* Li2Sr2Nb3O10 (space group I4/mmm): r²SCAN net magnetization 0.00 μB per atom
* intermetallic Rb2AgIn7(112) surface (space group P-4m2, tetragonal): r²SCAN workfunction 3.38 eV
* Cu5Y18KSi6S42 (space group R3, rhombohedral): r2SCANh calculated band-gap energy 2.75 eV
* C15b Ni4MgGd: r²SCAN mass per unit volume 8.19 g/cm^3, energy relative to competing phases -38 meV atom⁻¹, atomization energy per atom 4.37 eV per atom, Fermi-level density of states 0.51 per eV per atom
* CuAg2SbS4 (space group I-42m, tetragonal): HSE net magnetization 0.00 μB per atom
* TeSe2 (space group R-3m, rhombohedral): r2SCAN+rVV10 calculated band-gap energy 0.21 eV
* zirconium niobium carbide Zr2NbC2 (space group C2/m, monoclinic): r2SCAN, with faces that a learned potential relaxed and DFT didn't nanoparticle formation energy ΔE_f at a size of 5 nm, using slab models relaxed only with a machine-learned interatomic potential -0.448 eV per atom
* erbium nickel phosphide ErNiP (space group P6_3/mmc, hexagonal): r²SCAN mass per unit volume 8.71 g/cm^3, energy relative to competing phases -54 meV atom⁻¹, Fermi-level density of states 0.43 per eV per atom